DFT results

Q: What does PBEsol give for AgMo (Cmmm)?
A: The DOS near EF (about ±0.2 eV) is 0.728 states/eV per atom.

Q: What does SevenNet-l3i5 (machine-learned potential) give for Ag₃Pt (Pm-3m) (+1.5% biaxial strain in the (001) plane)?
A: The minimum optical phonon frequency ω_min at the Γ point (imaginary modes negative) is 102.4 cm⁻¹.

Task: estimate the PET-OMAD-S (machine-learned potential) result for MgCd₂Se₃ (P3m1).
Answer: stiffness matrix element C44 11.94 GPa, Poisson's ratio from the Hill-averaged bulk and shear moduli 0.375, polycrystalline longitudinal elastic wave velocity vl 3.706 km/s, isotropic aggregate VS 1.659 km/s and Debye temperature from elastic constants 184.7 K

Task: estimate the PBE+D3(BJ) result for Sb₂Se₃ (Pnma) (+1.5% biaxial strain in the (100) plane).
Answer: distance from antimony to the furthest atom in its first coordination sphere 3.162 angstrom and ε⊥ (normal to the (100) plane) -1.281 %